DFT results

Crystal  Symmetry  Case  Theory  Remark  Result
fluorinated wurtzite ZnO(10-10) (F coverage 11.9 nm⁻²)  -  Cl atom (bonded to 2 Zn of the surface) of reacted AlCl3 (split into AlCl2 (on F and O) and Cl (on Zn)), at a coverage of 0.75/nm²  PBEsol ΔSCF on r2SCAN+rVV10 geometries  its lab check passed, but had no case like this; the surface is metastable, as it has a lower form; other products may be lower  EB(Cl 2p3/2) (adsorbate-free surface E_vac = 0, calibrated to one experimental line) 205.48 eV
trigonal HfS2  P-3m1  1T polytype, shear on the (0001) plane along [-1100], all other stress components relaxed  r2SCAN+rVV10  the indices depend on the axes' setting, which may be turned 180° about c from the usual one  d(Hf–S) of the most stretched bond at shear strain γ = 0% 2.540 Å; d(Hf–S) of the most stretched bond at shear strain γ = 1.4% 2.540 Å; d(Hf–S) of the most stretched bond at shear strain γ = 3.5% 2.541 Å; d(Hf–S) of the most stretched bond at shear strain γ = 7% 2.541 Å; d(Hf–S) of the most stretched bond at shear strain γ = 10.5% 2.541 Å; d(Hf–S) of the most stretched bond at shear strain γ = 12.2% 2.541 Å
aqueous-phase deprotonation [Fe(C2H3N3)2(H2O)4]³⁺ → [Fe(C2H3N3)2(OH)(H2O)3]²⁺ + H⁺  -  ligand, in any protonation state: 1,2,4-triazole  PBE0-D3(BJ)/SMD//B3LYP-D4 with no outer waters and a literature proton hydration energy  the same calculation in ωB97M-V/SMD missed its lab check; the method's mean absolute error on like measurements is 4.1 log units  pKa (25 °C) -5.7
As dangling bond (backed by one Al, one Ga and one In) with added O near the interface of Al2O3 on As-terminated In0.5Ga0.5As(001)  -  0.8 Å from interface 2 on the In0.5Ga0.5As side, bottom As-terminated In0.5Ga0.5As(001) surface in contact with Al2O3  HSE06 hybrid DFT  one site in one model; the carrier is trapped on other atoms nearby; the site was built around H, so may be tight; a lower structure may be missing; the passivant also bonds to other atoms; not checked against measurements  oxygen binding energy (positive when bound, relative to the free atom) for a charge-conserving reaction at q = 0 5.90 eV
hydroxylated α-cristobalite SiO2(101) (single silanols, 4.9 OH/nm²)  -  F atom (in F4H3N2W; bonded to W; accepting an H bond from O; one of 3 alike) of the adsorbed product of the step O-WF5* + N2H4 → O-WF4(NHNH2)* + HF (earlier: WF6 binds at O-H and loses F as HF), at a coverage of 0.61/nm²  PBEsol ΔSCF on r2SCAN+rVV10 geometries  not checked against measurements; the product may have lower forms  F 1s binding energy shift relative to F bonded to W in gas-phase WF6 -2.45 eV
amorphous In-Ga-Zn oxide (In:Ga:Zn = 1:4:1)  -  O atom (bonded to 2 Ga and 1 Zn; 3.99 Å from the defect) at an O vacancy holding one H (charge +1; as H on metal; the missing O was bonded to 3 Ga; nearest metals Ga at 1.8 Å, Ga at 2.0 Å, Ga at 2.5 Å, Ga at 3.4 Å and In at 3.6 Å)  r2SCAN meta-GGA  not checked against measurements; a learned potential made the glass; without the cell's charged background, about 0.2 eV higher per unit of positive charge; with the core hole its sign may differ  O 1s BE shift (initial state only) vs. mean O BE of the defect-free film 0.14 eV; O 1s BE shift (initial state only, same atom, defective minus pristine) 0.10 eV
α-AlF3(01-12) at its fivefold-coordinated site  -  ligand transfer F* + AlCl(CH3)2 → Cl* + AlF(CH3)2, which hands Cl to a top Al atom (originally bonded to 5 F; already with 1 Cl in place of as many F), 1.92 nm^2 surface supercell  r2SCAN+rVV10  other bonds change too  zero-point energy contribution to the adsorption energy prior to reaction 0.05 eV
amorphous oxide of In and Zn in the atomic ratio 5:1  -  O atom (of a hydroxyl; neighbours In at 2.19 Å (which has 5 O), In at 2.22 Å (6 O), In at 2.44 Å (6 O); H at 0.984 Å; 0.98 Å from the defect) at interstitial H (charge -1; as a hydroxyl; nearest metals In at 2.5 Å, In at 2.6 Å, In at 2.6 Å, In at 2.8 Å and In at 2.9 Å)  r2SCAN ΔSCF  a learned potential made the glass; it may ionize in a larger cell; metals trap two of the electrons, and in HSE06 such forms are almost never as stable as charge +1; without the cell's charged background, about 0.2 eV higher per unit of positive charge  O 1s XPS binding energy shift vs. the mean over O atoms in the defect-free film 1.13 eV